Simulation summary

| crystal | space group | theory | remark | top zone-centre optical mode [1/cm] |
|---|---|---|---|---|
| Ca1 O4 Pb3 | Cmmm, no. 65 | DFT-PBEsol | without LO-TO splitting | 387 |
| Mn1 Pd4 W1 | P4/mmm, no. 123 | PET-OMat-S (machine-learned potential) | not the ground state; without LO-TO splitting | 236 |
| YMn2SnSi | I4mm | MACE-MPA-0 (machine-learned potential) | not the ground state; without LO-TO splitting | 299 |
| Ca2AgBiTe4 | P2/m | PET-MAD-S 1.6 (machine-learned potential) | without LO-TO splitting | 185 |
| CoNi5 | P-62m | PET-OMat-S (machine-learned potential) | without LO-TO splitting | 291 |
| ZrCoNi | Cmcm | MACE-MPA-0 (machine-learned potential) | without LO-TO splitting | 238 |
| Ag1 Bi2 Ca1 | P4/nmm, no. 129 | HSE12 | without LO-TO splitting | 162 |
| CoRu2Ni3Si6 | P4mm | MACE-MPA-0 (machine-learned potential) | without LO-TO splitting | 357 |